First-principles data

crystal & symmetry & case & method & remark & result \\
\hline
SnCuF6 & P-1 & -3% uniaxial strain along [010] & r2SCAN meta-GGA & - & net magnetization 0.12 μ_B/atom \\
Cs2GeP2 & Ibam & -2.4% biaxial strain in the (100) plane & PBEsol+D3 & - & ΔE vs. the undeformed cell 6.783 meV/atom; average of the two in-plane principal stresses (tension taken as positive) -1.448 GPa \\
NbPt3 & P63/mmc & - & DFT (PBEsol) & - & electronic DOS in a window of about ±0.2 eV centered on the Fermi energy 0.645 states/eV per atom; arithmetic mean of the Voigt and Reuss shear moduli 108.7 GPa; E_VRH 289.0 GPa; elastic stiffness coefficient c11 476.5 GPa; elastic stiffness coefficient c12 197.1 GPa; elastic stiffness coefficient c13 186.6 GPa \\
Ti2TaW2N5 & P3m1 & - & DFT (PBEsol) & without LO-TO splitting & highest optical phonon frequency at Γ 636 cm^-1 \\
CsRb2KH4 & P4/mmm & -1.5% biaxial strain in the (001) plane & HSE06 hybrid DFT & - & calculated VBM–CBM gap 3.16 eV \\
KBC & P6_3/mmc & - & HSEsol & - & calculated VBM–CBM gap 1.02 eV \\
K4TeSe & P4/mmm & - & PET-OMAD-S (machine-learned potential) & - & V/N 40.3 Å3/atom \\
Mg4CuIr & P4/mmm & - & vdW-DF-cx & - & electronic DOS in a window of about ±0.2 eV centered on the Fermi energy 0.339 states/eV per atom \\